Simulation summary

r²SCAN run on 4H-SiC, complex of O substituting for C and the C vacancy (O_{C}–V_{C}), 4H polytype, charge 0, on the C site with 4 Si at 1.89 Å and the C site with 4 Si at 1.88 to 1.90 Å, atom: Si with 2 C at 2.16 to 2.17 Å and 3 Si at 2.30 to 2.42 Å, 1.0 Å from the defect (remark: the vacancy's electrons may be shared out unevenly) finished: QTAIM atomic charge of Si in the ground state = 1.21 e, Si Bader charge variation ΔQ with respect to the perfect lattice = -1.52 e
r²SCAN on r²SCAN+rVV10 geometries run on dried amorphous SiO2 surface with strained, exposed Si and a free OH density of 1.4 nm⁻², surface Si atom (bonded to 3 O, and to F of the adsorbate; 0.9 Å below the adsorbate-free surface's top heavy atom) beside reacted NF3 (split into FNO (with O from the slab, with no bond to the surface) and 2 × F (on Si)), coverage 0.69 × 10¹⁴ cm⁻² (remark: one small patch, and a learned potential made the glass; the surface is metastable, as it has a lower form; other products may be lower) finished: Q_Bader of Si (ground state) = 3.23 e, QTAIM charge of Si in the presence of the core hole, including the hole's charge = 3.49 e
r²SCAN on r²SCAN+rVV10 geometries run on Si(100)-(2×1) with the dangling bond of every dimer atom saturated by one Cl, surface Si atom (bonded to Cl and 2 Si, and to F of the adsorbate; 2.0 Å below the adsorbate-free surface's top heavy atom; one of 2 alike) beside reacted XeF2 (split into Xe (with no bond to the surface) and 2 × F (on Si)), coverage 0.85 × 10¹⁴ cm⁻² (remark: other products may be lower) finished: Q_Bader of Si (ground state) = 1.43 e, QTAIM charge of Si in the presence of the core hole, including the hole's charge = 0.61 e
r²SCAN on r²SCAN+rVV10 geometries run on amorphous Si3N4 (NH2: 4.3 nm⁻², NH: 4.3 nm⁻²), surface Si atom (bonded to 3 N, and to O of the adsorbate; 2.4 Å below the adsorbate-free surface's top heavy atom) beside reacted W(CO)6 (inserted into a surface Si-N bond), coverage 0.86 × 10¹⁴ cm⁻² (remark: one small patch, and a learned potential made the glass; the surface is metastable, as it has a lower form; other products may be lower) finished: Q_Bader of Si (ground state) = 3.11 e, QTAIM charge of Si in the presence of the core hole, including the hole's charge = 3.13 e